DFT results

crystal & space group & system & method & remark & result \\
\hline
PuRu2Si2 & I4/mmm & La substituting for Pu, 1 in 5 & LDA & - & density of states within about 0.4 eV of the Fermi level 1.550 states/eV per atom; spin polarisation near the Fermi level 65.84 %; net spin moment of the cell 20.31 μB; largest spin moment on one atom 4.811 μB \\
NbZrHf$_2$N$_3$ & No. 160 & - & PBEsol & - & calculated band gap 0.00 eV \\
Cs$_2$Te$_3$ (100) surface & No. 71 & 4.4 Å film & PBEsol & - & ionization energy 3.49 eV \\
ordered MgPd$_5$Al$_{0.5}$Ga$_{1.5}$ & No. 38 & - & r2SCAN & - & density 9.439 g/cm³; mean distance to the nearest neighbour 2.631 Å; lattice constant a 5.801 Å; lattice constant b 5.804 Å; lattice constant c 14.10 Å; mean distance from Al to its 12 nearest neighbours 2.688 Å \\
Na$_2$SO$_3$ & No. 147 & neutral O vacancy ($\mathrm{V_{O}}$), 36-atom cell, from the pure elements & mBEEF & doubtful: it includes the strain energy of another functional's geometry & formation energy 4.30 eV \\
Ag$_2$RhMg$_3$ & No. 164 & - & HISS & - & density of states within about 0.4 eV of the Fermi level 0.252 states/eV per atom \\
PtZrHfS$_6$ & No. 156 & As substitutional on S ($\mathrm{As_{S}}$) (site 5 of 6), 1 in 24 & r²SCAN+D3(BJ) & - & net spin moment of the cell 1 μB; largest spin moment on one atom 0.213 μB \\
In$_2$Si$_2$O$_7$ & No. 227 & Pt substitutional on In ($\mathrm{Pt_{In}}$), 1 in 8 & r²SCAN+D3(BJ)-ATM & - & substitution energy 4.68 eV \\